DFT results

Formula & Symmetry & Case & Functional & Calculated E$_{gap}$ [eV] & experimental value \\
\hline
Ni6GeSi & P4/mmm & +1% biaxial strain in the (001) plane & LDA & 0.00 & - \\
sphalerite (ZnS) & - & at 1.5 GPa & HSE06@PBE & 3.24 & ZnS (zincblende, F-43m) at ambient pressure: band gap 3.54 eV (300 K, direct) \\
ZnAl$_2$GeO$_6$ & P$\bar{6}$m2 & - & GGA-PBEsol & 0.00 & - \\
ZnAl & R$\bar{3}$m & +1% biaxial strain in the (0001) plane & LDA & 0.00 & - \\
LiSbS$_2$ & R$\bar{3}$m & +2% uniaxial strain along [11-20] & LAK & 1.41 & - \\
Ga$_2$AlP$_3$ & P6$_3$mc & - & HSE06@PBE & 2.15 & - \\
HgZnI$_4$ & - & two-dimensional (2D) nanosheet & HSE & 2.95 & - \\
Al$_2$SeS & P$\bar{6}$m2 & -2.25% biaxial strain in the (0001) plane & HSE & 1.98 & - \\